When GaS (C2/m, no. 12) is calculated with PET-OMAD-S+D3(BJ) (machine-learned potential), the E_form is -0.71 eV atom⁻¹. Measurements on GaS (P63/mmc) find a formation enthalpy of -209.2 kJ/mol, or -1.0841 eV/atom (298 K).